ordered Ta4CoAl0.5Ga0.5 in P422 by optB88-vdW -> computed bandgap 0.00 eV
4H-SiC by GW (G0W0@r²SCAN) -> computed bandgap 3.31 eV; vs experiment: band gap 3.3 eV (4H, indirect)
CaSe2 in C2/c by HSE06 -> computed bandgap 1.18 eV
RhSbSe4 in C2/m by HSE06 -> computed bandgap 0.27 eV
Sr3Sn2GeF18 in R32 by GW (G0W0@r²SCAN) -> computed bandgap 10.18 eV
La2ScInO6 in P21/c, external pressure of 6 GPa by GW (G0W0@r²SCAN) -> computed bandgap 6.03 eV
LuPt2Al2 in P4/nmm, ε = +2% along [110], all other strain components zero by r2SCAN -> computed bandgap 0.00 eV
stannite Cu2CdSnS4 by SCAN0 -> computed bandgap 2.02 eV; vs experiment: band gap 1.29 eV (stannite, direct)
SnPSe in Pnna, -2% (001) biaxial strain by N12-SX -> computed bandgap 2.14 eV
Ge2N2O in Cmc21, uniaxially strained by +1.5% along [100] by HSE06 -> computed bandgap 4.41 eV
C6H6BIO2 in P-1, external pressure of 0.5 GPa by rVV10 -> computed bandgap 2.97 eV
MnAt2 in C2/m by optB86b-vdW -> computed bandgap 1.02 eV
TlAsH4 in C2 by HSE06 -> computed bandgap 0.95 eV
Si2H2Cl4 in P21/c, at 1 GPa by HISS -> computed bandgap 6.41 eV
C3H3IO2 in Cmce by LDA -> computed bandgap 2.56 eV
Fe2V2O7 in C2/c by HSE12s (remark: doubtful) -> computed bandgap 1.42 eV